DFT results

compound & case & theory & remark & ΔBE(Ga 2p) relative to the Ga mean in the defect-free film [eV] \\
\hline
amorphous InGaZnO$_4$ cooled from the melt at 270 K/ps & Ga atom (with a share of the trapped electrons; neighbours O at 1.81, 1.84, 1.84 and 1.93 Å; nearest metal In at 3.00 Å; 2.29 Å from the defect) at an O vacancy (charge 0; the missing O was bonded to 1 In, 1 Ga and 2 Zn; nearest metals In at 1.6 Å, Zn at 1.8 Å, Ga at 2.3 Å, Zn at 2.8 Å and Ga at 3.4 Å) & LAK ΔSCF on r²SCAN geometries & not checked against measurements; a learned potential made the glass & -0.01 \\